Calculated properties

Task: estimate the DD-PBE0 on HSE06 geometries result for N substituting for O adjacent to Zn on the Ga site in IGZO in P2/m (Ga and Zn ordered in rows, charge +3, spin 1/2, on the O site with 1 Ga and 3 In at a mean 2.15 Å, about C1 symmetry, nucleus: Ga with 5 O at 1.85 to 2.23 Å, 3.52 Å from the atom with the most spin) (remark: the isotropic part lacks core polarization).
Answer: isotropic ⁶⁹Ga hyperfine coupling a 0.60 MHz and axial ⁶⁹Ga hyperfine coupling b (A∥ = a + 2b) 0.42 MHz

Q: What does r2SCAN on r2SCAN+rVV10 geometries give for a surface Rh atom (bonded to 9 Rh, and to C of the adsorbate; 0.1 Å above the adsorbate-free surface's top heavy atom) beside reacted ZnEt2 (split into C2H5Zn (on Rh) and C2H5 (on Rh)) on adsorbate-free Rh(111) (adsorption density 1.01 nm⁻²) (remark: other products may be lower)?
A: The Bader charge of Rh (ground state) is 0.06 e and the Bader charge of Rh (with the core hole, counting its charge) is -0.07 e.

Q: What does RPBE ΔSCF on r2SCAN+rVV10 geometries give for a surface Mo atom (bonded to 2 O, H and 10 Mo; 1.1 Å below the adsorbate-free surface's top heavy atom) beside reacted GeH4 (split into GeH3 (on Mo) and H (on Mo)) on Mo(110) surface with a 1/2 ML (2×1) oxygen overlayer in threefold sites (adsorption density 0.89 nm⁻²) (remark: its lab check passed, but had no case like this; other products may be lower)?
A: The core-level Mo 3d5/2 binding energy (from the Fermi level, calibrated to one measured line) is 228.25 eV and the core-level Mo 3d5/2 binding-energy shift (relative to the substrate's own line) is 0.35 eV.

Q: What does scalar-relativistic r2SCAN give for an isolated neutral S–Mn atom pair (lowest-energy electronic solution found)?
A: The highest occupied orbital energy (1.1 Å apart) is -5.04 eV, the highest occupied orbital energy (1.2 Å apart) is -4.66 eV, the highest occupied orbital energy (1.3 Å apart) is -4.63 eV, the highest occupied orbital energy (1.4 Å apart) is -4.73 eV, the highest occupied orbital energy (1.5 Å apart) is -4.89 eV and the highest occupied orbital energy (1.6 Å apart) is -5.05 eV.

Task: estimate the r2SCAN result for the (010) surface of HfO2 in P21/c (baddeleyite structure, axes a < b < c, β = 100°, 15.5 Å slab, relaxed in the 1×1 cell, cut between atomic planes 0.08 Å apart, with O outermost on both sides, for the O atom 1.87 Å below the outermost atom) (remark: may depend on the slab's thickness; the slab may have begun to change phase, so it may depend on the thickness).
Answer: outward displacement from the bulk site 0.35 Å, lateral displacement from the bulk site 0.27 Å, Bader charge -1.37 e and shortest O-Hf distance 2.122 Å

Q: What does r2SCAN+rVV10 give for a single Au adatom on the Ta(110) surface (unreacted adsorbed state) (remark: this method missed its lab check)?
A: The binding energy against the free atom (positive if bound) is 4.76 eV.

Q: What does LAK give for NbNiGe in Pnma (after r2SCAN structural relaxation, unit cell with b < a < c)?
A: The product ρλ of resistivity and mean free path (constant mean free path, along a) is 13.6 ×10⁻¹⁶ Ω m², the product ρλ of resistivity and mean free path (constant mean free path, along b) is 29.7 ×10⁻¹⁶ Ω m², the product ρλ of resistivity and mean free path (constant mean free path, along c) is 21.1 ×10⁻¹⁶ Ω m² and the product ρλ of resistivity and mean free path (constant mean free path, from the conductivity's mean over directions) is 19.4 ×10⁻¹⁶ Ω m².

Q: What does PBEsol on r2SCAN geometries give for V on Si's site at the antiphase boundary on (110) in SiC in F-43m (after sliding sideways from the ideal structure, charge +1) (remark: not checked against measurements)?
A: The segregation energy (on the site nearest the fault plane, negative if bound) is -0.097 eV and the segregation energy (on the lowest site near the fault, negative if bound) is -0.413 eV.

Task: estimate the ωB97M-V/SMD//B3LYP-D4 with 12 explicit outer waters and a learned potential's vibrations result for the aqueous conversion of [Pb(HO2)(H2O2)(OH)(H2O)] (seesaw, singlet, ligand bound by 1 O and 1 OH, protonated at O ×2 and coordinated O) to [Pb(HO2)2(H2O)2] (seesaw, singlet, ligand bound by 2 O, protonated at O ×2) (balanced by liquid water; ligand, in any protonation state: peroxide) (remark: not checked against measurements; unsure by about 10 kJ/mol).
Answer: standard Gibbs energy change at 25 °C 4.0 kJ/mol

Task: estimate the LAK on r2SCAN geometries result for an In atom (bonded to 6 O at 2.06 to 2.43 Å) in amorphous In-Ga-Zn oxide (In:Ga:Zn = 2:2:1) (defect-free, quenched sample 6) (remark: such values missed their lab check, which had only other elements; a learned potential made the glass).
Answer: quadrupole coupling C_Q of ¹¹⁵In -275 MHz

Task: estimate the CCSD(T)//ωB97X-D3(BJ) result for the dissociation of GeHBr3 into GeBr3 and H in the gas phase (remark: not checked against measurements).
Answer: bond dissociation energy at 0 K 3.23 eV

Q: What does RPBE on r2SCAN geometries give for amorphous Ni55W45 with one W atom replaced by Mo (mean across local environments, one per site) (remark: not checked against measurements; a learned potential made the glass; only 1 site gave a value; sites were chosen for an easy hop of the host's atom)?
A: The binding energy to a neighbouring W vacancy (positive if they attract) is 0.01 eV and the barrier to hop into a neighbouring W vacancy is 0.87 eV.

Q: What does r2SCAN give for polar orthorhombic HfO2 doped with 50% Zr (cation-site basis), dopant-ordered by filling adjacent cation planes perpendicular to the Pca2_1 c axis in turn (Hf16Zr16O64 cell at zero stress, coherent polarization reversal along the Pbcm pathway, O ions moving across the cation planes) (remark: not checked against measurements)?
A: The switching barrier is 162.2 meV per formula unit, the energy of the reversed state relative to the start, with the dopants left in place is 0.0 meV per formula unit and the spontaneous polarization (half the charge switched along c) is 68.5 μC/cm².

Q: What does r2SCAN+rVV10 give for tetrakis(dimethylamido)hafnium adsorbed on a full inhibitor layer of C6H6 (bound by C6H6 → C6H5* + ½ H2; 2.7 per nm²), less one molecule per cell, on clean tungsten (110) surface (A = 1.48 nm² per cell) (remark: not checked against measurements)?
A: The molecular adsorption energy (negative if bound) is -1.32 eV.

Q: What does collision-limit rate theory on CCSD(T)//ωB97X-D3(BJ) give for the gas-phase ligand exchange ZrCl4 + AlI3 → ZrCl3I + AlClI2 (remark: not checked against measurements; no saddle was found, and the real rate may be far lower)?
A: The log10 of an upper bound on the rate constant in cm³ molecule⁻¹ s⁻¹ (100 °C, high-pressure limit) is -9.8, the log10 of an upper bound on the rate constant in cm³ molecule⁻¹ s⁻¹ (200 °C, high-pressure limit) is -9.7, the log10 of an upper bound on the rate constant in cm³ molecule⁻¹ s⁻¹ (300 °C, high-pressure limit) is -9.7 and the log10 of an upper bound on the rate constant in cm³ molecule⁻¹ s⁻¹ (400 °C, high-pressure limit) is -9.7.

Q: What does scalar-relativistic Hartree-Fock give for an isolated neutral K–Ni atom pair (ΔE = E_pair − ΣE_atom, lowest electronic state identified) (remark: not checked against measurements)?
A: The interaction energy (0.5 Å apart) is 1018.1 eV, the interaction energy (0.6 Å apart) is 543.9 eV, the interaction energy (0.7 Å apart) is 298.2 eV, the interaction energy (0.8 Å apart) is 174.0 eV, the interaction energy (0.9 Å apart) is 107.7 eV and the interaction energy (1 Å apart) is 69.78 eV.

Task: estimate the r2SCAN result for lithium tantalate in R3c (LiNbO3-type phase, biaxial tension in (10-10), εxx = εyy, σzz = 0, z normal to the plane).
Answer: volume change (at 0.8% biaxial strain) 1.2 %, volume change (at 2% biaxial strain) 3.0 % and volume change (at 4% biaxial strain) 6.2 %

Task: estimate the LDA result for rutile TiO2 with 2 Al for Ti and 1 O vacancy in 8 formula units (lowest arrangement found, (101) film clamped to the lattice of IrO2, space group P1) (remark: not checked against measurements).
Answer: strain energy relative to the stress-free cell 3.4 meV per formula unit, mean in-plane stress (positive if tensile) 0.2 GPa, strain imposed on the film's plane through the basal lattice constant (positive if tensile) -1.42 % and strain imposed on the film's plane through lattice constant c (positive if tensile) 7.26 %

Q: What does r2SCAN+rVV10 give for monolayer MoTe2 with an adsorbed Rh_2 cluster (most stable structure located, not reacted with the substrate) (remark: this method missed its lab check; an atom lies within the surface; a much lower form may have been missed)?
A: The binding energy per atom against isolated adatoms (positive if bound) is 0.73 eV, the energy to detach one atom as an isolated adatom is 1.47 eV, the energy per atom relative to the bulk metal is 1.99 eV and the binding energy per atom against free atoms (positive if bound) is 3.80 eV.

Task: estimate the optB88-vdW//rev-vdW-DF2 result for H2* + F* → HF* + H* on an Si-terminated TaSi2(10-12) slab (remark: the same calculation in rev-vdW-DF2 missed its lab check; DFT didn't follow the whole path).
Answer: activation barrier from the separately adsorbed reactants 1.18 eV

Task: estimate the harmonic transition-state theory on RPBE//rev-vdW-DF2 result for the reaction NCH2CHN* → NCHCHN* + H* on Al/Ni-terminated NiAl(110).
Answer: log10 of the forward rate constant in s⁻¹ (200 °C) 3.7, log10 of the forward rate constant in s⁻¹ (300 °C) 5.4, log10 of the forward rate constant in s⁻¹ (400 °C) 6.5 and log10 of the backward rate constant in s⁻¹ (300 °C, per site at unit coverages) 2.8

Task: estimate the RPBE + defect scattering theory result for Hf substituting for Al in copper dialuminide in I4/mcm (remark: not checked against measurements).
Answer: residual resistivity in the dilute limit (averaged over directions) 9.84 μΩ cm per at.%

Task: estimate the HSE06 result for ZrO2:Si (3.12 cat%) in the monoclinic P21/c phase (fully relaxed Zr31SiO64 supercell, one special quasi-random structure) (remark: not checked against measurements).
Answer: computed band gap (counting any defect levels) 5.38 eV

Q: What does rev-vdW-DF2 give for the dissociation of adsorbed CH3CH(CH3)CH3 into adsorbed CH3C(CH3)CH3 and H on the N/Ti-terminated TiN(100) surface (remark: not checked against measurements)?
A: The reaction energy (each species adsorbed separately) is 1.08 eV.

Q: What does PBEsol ΔSCF on r2SCAN+rVV10 geometries give for a Ti atom (in Cl3Ti; bonded to 3 Cl, and to 4 Si and 3 Co of the surface) of reacted TiCl4 (split into Cl3Ti (on Co and Si) and Cl (on Co and Si)) on bare CoSi2(111), ending in a Si-Co-Si trilayer (coverage 0.91 per nm²) (remark: its lab check passed, but had no case like this; its calibration, in a metal, may not carry over; other products may be lower; less sure for a transition metal in a compound)?
A: The core-level Ti 2p3/2 binding energy (from the Fermi level, calibrated to one measured line) is 454.74 eV.

Task: estimate the ωB97M-V/C-PCM//B3LYP-D4 with no outer waters result for the ligand-exchange equilibrium [Si(OH)4] + C4H6O5 ⇌ [Si(C4H4O5)(OH)2(H2O)] + H2O in water (ligand, in any protonation state: L-malate) (remark: not checked against measurements, and ωB97M-V/SMD's mean absolute error on binding constants is 8.1 log units).
Answer: log10 of the equilibrium constant at 25 °C -5.2

Q: What does HSE06 give for free-standing single layer of 2H-MoS2 with one S atom removed (remark: such sites, shapes and spins missed their lab check)?
A: The net spin moment (charge +1) is 1 μB, the net spin moment (charge 0) is 0.0 μB and the net spin moment (charge -1) is 1 μB.

Task: estimate the RPBE at r2SCAN's lattice result for C on O's site next to interstitial Na in α-quartz SiO2 in P3221 (charge -1, C1 symmetry).
Answer: mean distance from C to 3 Si neighbours (for the defect's C) 1.754 Å

Task: estimate the LAK on r2SCAN+rVV10 geometries result for 2H-phase MoSe2 (P63/mmc) with 12.5% substitution of Re for Mo (dopant density 2.0×10²¹ cm⁻³) (bulk layered compound, periodic impurities in the neutral charge state, lattice vectors from r2SCAN+rVV10 before doping, SOC off) (remark: the same calculation in HSE06 missed its lab check).
Answer: optical effective mass along c (undoped host with as many electrons in rigid bands) 0.782 m_e and optical effective mass perpendicular to c (undoped host with as many electrons in rigid bands) 0.795 m_e

Q: What does PBEsol on r2SCAN+rVV10 geometries give for an O-site vacancy at the (110)-plane 180° domain wall in Pca2₁ orthorhombic Hf0.5Zr0.5O2 (with the tetragonal pattern reversed and the polar layers in register, cations ordered in planes that alternate along c, charge +2, defect at (0.25, 0.25, 0.25) of the non-polar parent's cell, 4-fold O site, one defect per 74 Å² of wall, wall moving with oxygen crossing the cation plane) (remark: not checked against measurements; depends on the cell's width)?
A: The barrier for the same area of wall without the defect is 0.256 eV.

Q: What does DLPNO-CCSD(T)/CBS//B3LYP-D4 plus ωB97M-V/SMD solvation give for the aqueous cleavage of the Ge-O bond of GeH2(SiH3)-OH (a cluster model of SiGe) by HCl (3 further explicit waters, etchant at 1 mol/L, its parts already together, associative path) (remark: this method missed its lab check)?
A: The Gibbs energy of the reactant complex relative to the separated reactants (25 °C) is 8.1 kJ/mol, the Gibbs energy of the first transition state relative to the separated reactants (Ge-Cl forms and 2 H transfers, 25 °C) is 30.7 kJ/mol, the Gibbs energy of the intermediate relative to the separated reactants (adduct, 25 °C) is -7.5 kJ/mol and the Gibbs energy of the product complex relative to the separated reactants (25 °C) is -12.0 kJ/mol.

Q: What does rev-vdW-DF2 give for an ordered monolayer of the carboxylic acid C13H10O2 (R-COOH → RCOO* + H*, R = biphenyl-4-yl, H* on a surface anion) on adsorbate-free monoclinic WO3(001) surface (remark: this kind of calculation missed its lab check; at one density or more, protons moved, so the layer isn't quite the equation's product)?
A: The packing density with the lowest energy per molecule (out of 1.84 and 3.69) is 3.69 molecules/nm².